DFT results

[mBEEF] Hg1 Pb1 Se2 (P-4m2, no. 115), (110) plane strained biaxially by +3%, remaining dimensions unchanged: ΔE vs. the undeformed cell = 13.91 meV atom⁻¹, average in-plane stress (tensile positive) = 2.118 GPa
[MS1] Cs1 P1 S1 Se2 (Immm, no. 71), uniaxial [100] strain of -0.8%: ΔE vs. the undeformed cell = 0.192 meV atom⁻¹, tension-positive uniaxial stress = -0.163 GPa
[rigid-ion Morse (force field)] Ge1 O6 Si1 Sn1 (P312, no. 149), -3% isotropic strain within the (0001) plane: ΔE vs. the undeformed cell = 32.19 meV atom⁻¹, average in-plane stress (tensile positive) = -18.14 GPa
[GFN1-xTB (tight binding)] 3R-molybdenum diselenide (R3m, no. 160), uniaxial [0001] strain of -1.6% (remark: doubtful: it relaxed to a cell whose proportions differ from the given one's by over 8%): ΔE vs. the undeformed cell = 1.115 meV atom⁻¹, tension-positive uniaxial stress = -1.170 GPa
[optB88-vdW] InAl3PAs3 (Pmm2), -1% uniaxial strain along [010]: ΔE vs. the undeformed cell = 0.778 meV atom⁻¹, tension-positive uniaxial stress = -1.033 GPa
[r2SCAN meta-GGA] K2NiF4-type Rb2MgF4, uniaxial ε_[100] = +3%, ε_⊥ = 0: ΔE vs. the undeformed cell = 3.731 meV atom⁻¹, tension-positive uniaxial stress = 2.351 GPa
[DFT-LDA] Al1 B2 N3 (Cm, no. 8), +2% isotropic strain within the (001) plane: ΔE vs. the undeformed cell = 11.29 meV atom⁻¹, average in-plane stress (tensile positive) = 10.33 GPa
[DFT (PBEsol)] CdZn3Te4 (R3m), +4.5% uniaxial strain along [11-20]: ΔE vs. the undeformed cell = 9.597 meV atom⁻¹, tension-positive uniaxial stress = 2.283 GPa
[mBEEF] cassiterite (stannic oxide), uniaxial [110] strain of -4.5%: ΔE vs. the undeformed cell = 35.93 meV atom⁻¹, tension-positive uniaxial stress = -20.66 GPa
[DFT (PBEsol)] Fr2LuAgBr6 (Fm-3m), -0.75% uniaxial strain along [110]: ΔE vs. the undeformed cell = 0.157 meV atom⁻¹, tension-positive uniaxial stress = -0.202 GPa
[r2SCAN+rVV10] Br4 I2 Nb1 O2 Ta1 (Cm, no. 8), uniaxial [001] strain of +1.6%: ΔE vs. the undeformed cell = 0.397 meV atom⁻¹, tension-positive uniaxial stress = 0.283 GPa
[PET-MAD-S 1.6 (machine-learned potential)] Ba1 Cu1 O2 Se1 Sr1 (I4/mmm, no. 139), +1% isotropic strain within the (001) plane: ΔE vs. the undeformed cell = 2.417 meV atom⁻¹, average in-plane stress (tensile positive) = 2.016 GPa
[PET-MAD-S 1.6 (machine-learned potential)] Li2PbGeS3Se (Cm), +2% biaxial strain in the (010) plane: ΔE vs. the undeformed cell = 3.310 meV atom⁻¹, average in-plane stress (tensile positive) = 1.174 GPa
[DFT (PBEsol)] barium zincate (BaZnO2) (Cmcm, no. 63), +1% isotropic strain within the (010) plane: ΔE vs. the undeformed cell = 1.605 meV atom⁻¹, average in-plane stress (tensile positive) = 1.681 GPa
[PET-OMat-S (machine-learned potential)] Au1 Ti1 Zr2 (P4/mmm, no. 123), -0.8% isotropic strain within the (100) plane: ΔE vs. the undeformed cell = 1.467 meV atom⁻¹, average in-plane stress (tensile positive) = -1.465 GPa
[PET-MAD-S 1.6 (machine-learned potential)] Nb1 O5 V1 (Pmn21, no. 31), +1.6% isotropic strain within the (001) plane: ΔE vs. the undeformed cell = 2.858 meV atom⁻¹, average in-plane stress (tensile positive) = 2.104 GPa
[r2SCAN meta-GGA] Ga2 In1 P3 (P3m1, no. 156), -1.6% isotropic strain within the (0001) plane: ΔE vs. the undeformed cell = 6.507 meV atom⁻¹, average in-plane stress (tensile positive) = -2.955 GPa
[PET-MAD-S 1.6 (machine-learned potential)] As2 Br1 Cl1 Sr4 (P2/m, no. 10), +2% isotropic strain within the (100) plane: ΔE vs. the undeformed cell = 5.836 meV atom⁻¹, average in-plane stress (tensile positive) = 1.460 GPa
[PET-MAD-S 1.6 (machine-learned potential)] vanadium diphosphide (VP2) (C2/m, no. 12), uniaxial [001] strain of +0.8%: ΔE vs. the undeformed cell = 0.813 meV atom⁻¹, tension-positive uniaxial stress = 2.380 GPa
[DFT (PBEsol)] Ga1 In1 S2 Se1 (Cm, no. 8), +2.25% isotropic strain within the (001) plane: ΔE vs. the undeformed cell = 4.455 meV atom⁻¹, average in-plane stress (tensile positive) = 1.272 GPa
[DFT (PBEsol)] Ac1 Ag2 B1 S4 (I222, no. 23), uniaxial [100] strain of -2.4%: ΔE vs. the undeformed cell = 2.427 meV atom⁻¹, tension-positive uniaxial stress = -1.685 GPa
[r2SCAN meta-GGA] As2 In4 P1 Sb1 (I-4, no. 82), +2% isotropic strain within the (001) plane: ΔE vs. the undeformed cell = 5.381 meV atom⁻¹, average in-plane stress (tensile positive) = 1.419 GPa
[DFT-LDA] 4H-ZnS (P63mc), -1% uniaxial strain along [0001]: ΔE vs. the undeformed cell = 0.936 meV atom⁻¹, tension-positive uniaxial stress = -1.365 GPa
[PET-OMAD-S (machine-learned potential)] Se5 Sn4 Sr1 (Immm, no. 71), uniaxial [010] strain of -2%: ΔE vs. the undeformed cell = 4.554 meV atom⁻¹, tension-positive uniaxial stress = -2.797 GPa